Calculated properties

PET-MAD corrected by r2SCAN, by classical dynamics at 300 K predicts that Zr₃GaC₂ (space group P6₃/mmc) (temperature: 1600) has a linear thermal expansion at 300 K in dynamics under a potential corrected by DFT of 7.7 10⁻⁶/K.